At the PBEsol+DMFT level, Ti3Te2 (I4/mmm) shows a max. long-lived d moment (PM state) of 0.242 μ_B, a maximum equal-time d-shell moment of 1.676 μ_B and a m*/m_band of 1.245. At the PBEsol+DMFT level, iron tantalum fluoride (FeTaF6) (No. 225) (+2% axial strain along [001] at fixed cross-section) shows a max. long-lived d moment (PM state) of 3.941 μ_B and a maximum equal-time d-shell moment of 3.953 μ_B. At the PBEsol+DMFT level, MgRh2ZnGa2 (P-3m1) shows a max. long-lived d moment (PM state) of 0.027 μ_B, a maximum equal-time d-shell moment of 1.103 μ_B and a m*/m_band of 1.059. According to PBEsol+DMFT, lead molybdenum fluoride (PbMoF6) (No. 148) has a max. long-lived d moment (PM state) of 1.884 μ_B and a maximum equal-time d-shell moment of 2.112 μ_B. At the PBEsol+DMFT level, LaRu2SiAs (No. 107) shows a max. long-lived d moment (PM state) of 0.034 μ_B, a maximum equal-time d-shell moment of 1.449 μ_B and a m*/m_band of 1.078. At the PBEsol+DMFT level, CrMn2Pt intermetallic (No. 123) shows a max. long-lived d moment (PM state) of 1.574 μ_B, a maximum equal-time d-shell moment of 2.564 μ_B and a m*/m_band of 3.157. According to PBEsol+DMFT, cobalt gallium germanide (Co3Ga2Ge2) (No. 71) has a max. long-lived d moment (PM state) of 0.208 μ_B, a maximum equal-time d-shell moment of 1.374 μ_B and a m*/m_band of 1.369. At the PBEsol+DMFT level, tungsten titanium oxide (WTiO4) (No. 44) shows a max. long-lived d moment (PM state) of 0.055 μ_B, a maximum equal-time d-shell moment of 1.282 μ_B and a m*/m_band of 1.048.